Compound  System  Theory  Remark  Result
a-InGaZnO₄ cooled at a rate of 270 × 10¹² K/s  O atom (neighbours Ga at 1.85 Å (which has 4 O), Ga at 1.95 Å (5 O), Zn at 2.10 Å (4 O), In at 2.24 Å (5 O); 2.92 Å from the defect) at an O vacancy (charge +2; the missing O was bonded to 2 In and 1 Ga; nearest metals In at 2.6 Å, In at 2.6 Å, Zn at 2.8 Å, In at 2.9 Å and Ga at 3.1 Å), 1 eV broadening, energies calibrated against the measured ZnO peak  r2SCAN with a full core hole  not checked against measurements; a learned potential made the glass  absolute height of the 1st of 3 peaks in the oxygen K-edge absorption spectrum 1.53 Mb; X-ray absorption cross-section σ at the 2nd of 3 O K-edge peaks 0.59 Mb; peak absorption cross section σ_peak at the oxygen K edge (3rd peak out of 3) 0.48 Mb
amorphous Ga-Zn oxide (Ga:Zn = 2:1)  O atom (of a hydroxyl; neighbours Ga at 1.91 Å (which has 5 O), Zn at 1.93 Å (4 O); H at 0.984 Å; 0.98 Å from the defect) at interstitial H (charge +1; as a hydroxyl; nearest metals Ga at 2.4 Å, Ga at 2.5 Å, Zn at 2.5 Å, Ga at 2.6 Å and Ga at 3.4 Å), 1 eV broadening, energy scale calibrated to ZnO's measured peak  r2SCAN with half a core hole  not checked against measurements; a learned potential made the glass; includes a lasting rearrangement of the glass  absolute height of the 1st of 4 peaks in the oxygen K-edge absorption spectrum 1.12 Mb; X-ray absorption cross-section σ at the 2nd of 4 O K-edge peaks 1.10 Mb; peak absorption cross section σ_peak at the oxygen K edge (3rd peak out of 4) 1.13 Mb; oxygen K-edge X-ray absorption cross section at peak 4 of 4 0.59 Mb